First-principles data

the Si$_2$H$_6$* → 2 SiH$_3$* reaction on silicon-terminated NbSi$_2$(10$\bar{1}$2) carrying a 7.8 nm⁻² CH$_3$O precoverage (1.53 nm² cell) was studied in RPBE//rev-vdW-DF2 (remark: the surface itself rearranges; the layer rearranges into a higher form than its reference, and a lower one may exist; the barrier may be too low, as DFT didn't follow the whole path), where its transition-state energy relative to the separately adsorbed products equals 2.33 eV.